Computed values

| formula | case | method | remark | 2M_S at R = 0.7 Å |
|---|---|---|---|---|
| an isolated pair of neutral Pd and La atoms | lowest electronic state found, spin-unrestricted | scalar-relativistic CCSD(T) | unlike r2SCAN's | 5 |